Calculated properties

1. SiF$_4$ adsorbed on bare Ti-terminated TiN(111), associative (non-dissociative) adsorption at 1.08 nm⁻²: r2SCAN+rVV10 (remark: the slab's magnetism is unchecked; the slab's magnetism is probably much exaggerated; at best metastable, as a reacted form is lower in r2SCAN+rVV10) shortest interfacial F-Ti bond, adsorbate F to substrate Ti 2.11 Å, largest-magnitude change in Si-F bond length on adsorption (signed) 0.220 Å
2. amorphous Ga-Zn oxide (Ga:Zn = 1:2), H atom (neighbours Zn at 1.67 Å (which has 3 O), Zn at 1.76 Å (3 O), Zn at 1.92 Å (3 O); nearest O at 2.46 and 2.78 Å; H at 2.07 Å) at an O vacancy holding two H (charge 0; as two H on metals; the missing O was bonded to 1 Ga and 3 Zn; nearest metals Zn at 2.0 Å, Ga at 2.2 Å, Zn at 2.3 Å, Zn at 2.3 Å and Ga at 3.3 Å): HSE06 on r2SCAN geometries (remark: such values missed their lab check, which had only other elements; a learned potential made the glass) electric quadrupole coupling constant C_Q of the ²H nucleus -0.049 MHz, asymmetry η$_Q$ of the quadrupole coupling tensor 0.14
3. gas-phase dissociative ionization e⁻ + AlMe2(dmp) → AlMe2 + dmp⁺ (rearranged) + 2 e⁻, dmp: 3-dimethylaminopropyl: CCSD(T)//ωB97X-D3(BJ) (remark: not checked against measurements) minimum energy thermochemically required for the reaction at 0 K 9.39 eV
4. isolated W_ad on Al(111) (biaxial tension, ε = 1.5%): r2SCAN+rVV10 distance to the closest Al atom at the energetically most favorable site 2.40 Å, adatom z coordinate at its ground-state site, with the clean surface's topmost atom at z = 0 1.19 Å, absolute Hirshfeld spin moment of the adatom at its most stable site 0.87 Bohr magnetons
5. gaseous BaI2, name: barium diiodide: binary-encounter-Bethe (BEB) theory on G0W0 levels//ωB97X-D3(BJ) (remark: this method missed its lab check; too low, as an outer core shell is left out) maximum total ionisation cross section by electron impact 17.7 Å²
6. diamond cubic Si [Fd-3m], Au on Si's site next to Bi on Si's site, in its lowest form at each charge: HSE (remark: the spin is unsure) relaxation volume in charge state 0 18.1 Å3, minimum dE_f/dε over defect orientations for biaxial tensile strain in the (001) plane, charge state 0 -243 meV/%, (dE_f/dε_∥)_max over orientations, (001) biaxial strain, tension positive, q = 0 -87 meV/%, strain sensitivity of the defect formation energy under [110] uniaxial tensile stress, signed minimum over orientations (q = 0) -145 meV/%, maximum ∂E$_{form}$/∂ε over orientations, uniaxial tension along [110] with lateral relaxation, charge state 0 4 meV/%
7. monoclinic hafnium oxide [P2$_1$/c], N–Ta defect pair ($\mathrm{N_{O}}$–$\mathrm{Ta_{Hf}}$), O site with Hf coordination number 3 and average bond distance 2.08 Å, supercell moment 0 μB for charge +2, 1 μB for charge +1: DD-r2SCAN (remark: one charge is never the lowest (negative U); a lower electronic state was found; the host also self-traps holes; such values missed their lab check) vertical valence-band-to-defect transition energy, initial charge +2 5.63 eV
8. a-In–Ga–Zn–O with cation ratio In:Ga:Zn = 1:3:2, Zn atom (bonded to 4 O; 3.74 Å from the defect) at interstitial H (charge -1; as a hydroxyl; nearest metals Ga at 2.3 Å, Zn at 2.4 Å, Zn at 2.7 Å, In at 2.8 Å and Ga at 2.8 Å): HSE06 on r2SCAN geometries (remark: such values missed their lab check; a learned potential made the glass; metals trap two of the electrons, and in HSE06 such forms are almost never as stable as charge +1; includes a lasting rearrangement of the glass; the sign means little, as η is near 1) ⁶⁷Zn quadrupole coupling C_Q (eQV_zz/h) 19.9 MHz
9. 7-cation-layer (11$\bar{2}$0) free-standing slab of La$_2$O$_3$ in the hexagonal P-3m1 phase, pristine surface, indexed using lattice parameters 3.9, 3.9 and 6.1 Å: r2SCAN+rVV10 (remark: not checked against measurements; the k-mesh can miss a band edge) IP (average of both sides) 4.08 eV, electron affinity referenced to the mean vacuum level of the two surfaces 0.92 eV, computed E$_{gap}$ (counting any surface states) 3.16 eV
10. ZrSi2 [Cmcm], dissolved Ru, rich limits set by the pure elements or spontaneous vacancies, ignoring other compounds: optB86b-vdW on r2SCAN geometries (remark: not checked against measurements) activation energy for interstitial diffusion at equilibrium under Zr-rich conditions, referenced to the most stable site 3.52 eV, activation energy for interstitial diffusion at equilibrium under Si-rich conditions, referenced to the most stable site 3.52 eV
11. a-In–Ga–Zn–O with cation ratio In:Ga:Zn = 10:1:1, Zn atom (bonded to 4 O; 3.42 Å from the defect) at an O vacancy holding one H (charge -1; as H on metal; the missing O was bonded to 4 In; nearest metals In at 2.0 Å, In at 2.0 Å, In at 2.5 Å, In at 2.5 Å and Zn at 3.4 Å): r²SCAN (remark: not checked against measurements; a learned potential made the glass; it may ionize in a larger cell; metals trap two of the electrons, and in HSE06 such forms are almost never as stable as charge +1; without the cell's charged background, about 0.2 eV higher per unit of positive charge; with the core hole its sign may differ) Zn 1s binding energy shift without final-state effects, relative to the Zn average in the defect-free film 0.17 eV, initial-state chemical shift of the Zn 1s XPS binding energy from the same atom's defect-free value -0.10 eV
12. Mo–O bond cleavage in MoO$_2$(OH)-OMoO$_2$OH (a cluster model of MoO$_3$) by HF$_2$⁻ in aqueous solution, microsolvated with 1 extra explicit H₂O, c(etchant) = 1 mol L⁻¹, new group adds to the metal first: r2SCAN-D4/SMD//B3LYP-D4 (remark: this method missed its lab check; the metal has fewer neighbors than in many solids, so may react far more easily than its film; the metal may hold too few waters; with so few waters the barrier may be far off; ωB97M-V's barriers on metals are below measured ones; forms with a further bridge, which can be much lower, were left out) overall free-energy barrier ΔG‡ (25 °C, largest climb from the reactants or any earlier minimum) 23.4 kJ mol⁻¹, log10 of the pseudo-first-order Eyring rate constant per bond in s⁻¹ at 25 °C and 1 mol/L etchant 8.7
13. bare β-Si3N4(0001), C atom (in C11H22HfN3; bonded to 3 H and N; one of 6 alike) of reacted HfCp(NMe2)3 (split into C11H22HfN3 (on N and Si) and H (on N)), coverage 0.67 per nm²: r2SCAN ΔSCF on r2SCAN+rVV10 geometries (remark: its lab check passed, but had no case like this; the surface is metastable, as it has a lower form; other products may be lower) binding energy E$_b$ of the carbon 1s level with respect to the vacuum level of the surface without adsorbates (calibrated to one measured line) 290.96 eV
14. wurtzite AlN [P63mc], Sc on Al's site next to interstitial N, charge +1, spin 1, about Cs symmetry: r2SCAN on HSE06 geometries net unpaired spin on all aluminum atoms combined 0.12 electrons, net unpaired spin on all nitrogen atoms combined 1.82 electrons, net unpaired spin on all scandium atoms combined 0.06 electrons
15. a-In–Ga–Zn–O with cation ratio In:Ga:Zn = 3:1:1, O atom (bonded to 2 In, 1 Ga and 1 Zn; 3.22 Å from the defect) at an O vacancy holding two H (charge +2; as one H on metal and a hydroxyl; the missing O was bonded to 3 In and 1 Zn; nearest metals In at 2.1 Å, In at 2.2 Å, Zn at 2.7 Å, In at 2.7 Å and Zn at 2.9 Å): LAK on r2SCAN geometries (remark: such values missed their lab check; a learned potential made the glass) ¹⁷O C_Q -1.99 MHz
16. amorphous-phase La$_2$Si$_2$O$_7$, one N2 molecule: r2SCAN on r2SCAN+rVV10 geometries (remark: not checked against measurements; a learned potential made the glass; in some cells a lower site may be missing) solution energy E$_{sol}$ at the lowest-energy site (gas-phase reference, negative = bound, median over 5 simulation cells) 0.61 eV